Simulation summary

Compound, Symmetry, Case, Method, Result
ordered Ge0.125Si0.875, P-43m, -, HSE, V/N 20.4 Å³ per atom
Sc2AlSi, Amm2, -, r²SCAN+rVV10, K0 91 GPa
Sr2HfS4, Pbam, -, r²SCANh, formation energy per atom -2.22 eV/atom
SrCaSn, Pnma, (102) facet, r²SCAN+rVV10, E_surf 0.83 J m⁻²